DFT-r2SCAN gives CaCu2O4 in I41/a, No. 88 an effective mass of electrons of 2.71 mₑ. DFT-r2SCAN gives hexagonal La2O3 in P-3m1 (-1.6% biaxial strain in the (0001) plane) (remark: doubtful) an effective mass of electrons of 1.36 mₑ. DFT-PBE gives Li5PS4Cl2 in Amm2, No. 38 (uniaxially strained by +1.5% along [010], zero transverse strain) an effective mass of electrons of 1.26 mₑ. DFT-r2SCAN gives Ag2PbGeTe4 in Ama2, No. 40 (-2.4% equibiaxial strain in (001), other strain components zero) an effective mass of electrons of 0.57 mₑ. AM05 gives HfO2 in P42/nmc, No. 137 (remark: doubtful: the result may have an error that comes from the set-up or the analysis) an effective mass of electrons of 0.82 mₑ. DFT-PBEsol gives MgZn5O6 in R3 (+1.5% biaxial strain in the (10-10) plane) an effective mass of electrons of 0.18 mₑ. rev-vdW-DF2 predicts that ordered Cs1.5Rb0.5LiInBr6 in R3m, No. 160 has an effective mass of electrons of 0.51 mₑ. As measured, unstrained CdTe (zincblende, F-43m) has an electron mass of 0.11 m_e (300 K). DFT-r2SCAN predicts that zinc-blende CdTe in F-43m, No. 216 (keeping the HgTe lattice) has an effective mass of electrons of 0.09 mₑ. vdW-DF-cx predicts that Sc2Ge2S5 in P-3m1, No. 164 has an effective mass of electrons of 0.38 mₑ. DFT-PBEsol gives Sn3PO4F3 in R3, No. 146 an effective mass of electrons of 0.86 mₑ. LDA+U predicts that ordered Hf0.5Zr0.5GeO4 in Cm, No. 8 (remark: doubtful) has an effective mass of electrons of 0.91 mₑ. rev-vdW-DF2 predicts that Sn7ZnSe8 in Cm, No. 8 has an effective mass of electrons of 0.78 mₑ. TASK predicts that GaBSb2 in P-4m2, No. 115 (remark: doubtful) has an effective mass of electrons of 0.07 mₑ. DFT-r2SCAN gives ZrSi4GeN8 in I-4, No. 82 (-1.6% (001) biaxial strain) an effective mass of electrons of 0.49 mₑ. DFT-PBE gives ordered Hf0.25Zr0.75O2 in Immm, No. 71 (remark: doubtful) an effective mass of electrons of 0.85 mₑ. DFT-r2SCAN predicts that ordered ScIn0.5Ga0.5O3 in P-3m1, No. 164 has an effective mass of electrons of 0.31 mₑ. DFT-PBEsol predicts that SnSi3O8 in Immm has an effective mass of electrons of 0.34 mₑ. WC gives Pb2HfSnO6 in P4/mmm, No. 123 an effective mass of electrons of 0.28 mₑ. PBE+D3(BJ) gives MgO in Fm-3m (+1.5% uniaxial strain along [110]) an effective mass of electrons of 0.35 mₑ. PBE+U gives Li12Ga4SO11 in Amm2 an effective mass of electrons of 0.51 mₑ. revPBE gives BiAlO3 in R3m, No. 160 (+1.5% equibiaxial strain in (0001), other strain components zero) an effective mass of electrons of 0.33 mₑ. mBJ gives Na2La2Si3O10 in I4/mmm, No. 139 an effective mass of electrons of 4.59 mₑ. DFT-PBEsol gives ordered SrHf0.5Ti0.5O3 in I4/m, No. 87 (remark: doubtful) an effective mass of electrons of 0.76 mₑ. DFT-PBE predicts that LiRuN in P63mc, No. 186 (remark: doubtful: the gap is so narrow that the bands may be inverted) has an effective mass of electrons of 1.67 mₑ. r²SCAN+D3(BJ) predicts that Zr3Se2S4 in P-1 (+0.5% biaxial strain in the (001) plane) (remark: doubtful) has an effective mass of electrons of 0.63 mₑ. LDA (VWN) predicts that ordered AlTe0.5Se0.5 in R3m, No. 160 has an effective mass of electrons of 0.34 mₑ. RPBE predicts that GeHf2N4 in P21/m, No. 11 has an effective mass of electrons of 0.42 mₑ. DFT-PBE predicts that Si5GeN8 in Pm (+2% biaxial strain in the (001) plane) has an effective mass of electrons of 0.45 mₑ. revTPSS predicts that WSO6 in P4mm, No. 99 (remark: doubtful) has an effective mass of electrons of 0.55 mₑ. PBEsol+D3 predicts that AlN in P63/mmc (+0.75% uniaxial strain along [11-20]) (remark: doubtful) has an effective mass of electrons of 0.44 mₑ. DFT (LDA) predicts that ordered GeS0.25Se0.75 in Cc, No. 9 has an effective mass of electrons of 0.26 mₑ. DFT-PBEsol predicts that gamma-Sn3N4 (under 12 GPa) has an effective mass of electrons of 0.14 mₑ.